compound & space group & system & method & enthalpy of formation [eV/atom] \\
\hline
ordered GaSe$_{0.5}$S$_{0.5}$ & No. 156 & two-dimensional (2D) nanosheet, 1 monolayer & PET-OMAD-S+D3(BJ) (machine-learned potential) & -0.53 \\